DFT results

compound  space group  system  functional  result
orthorhombic Hf2Zr3SiCN3  Imm2  -  PET-MAD-S 1.6 (machine-learned potential)  ΔEf -1.4 eV/atom
monoclinic ordered In0.75Al0.25N  Pm  substitutional C impurity at the N site (next to 1 Al and 3 In), substituted fraction x = 1/16  r²SCAN  cell length a 5.606 angstrom; unit-cell parameter b 3.437 angstrom; c-axis length 5.932 angstrom; average distance from the impurity site to the 4 nearest atoms 2.126 angstrom; change in average atomic volume 0.769 %